We ran r²SCAN on Zr₂TiAgN (P4/mmm, tetragonal) and found that its bulk elastic modulus is 158 GPa.

We ran r2SCAN+rVV10 on Au₂GeTe₃ (Imm2, orthorhombic) and found that its bulk elastic modulus is 58 GPa.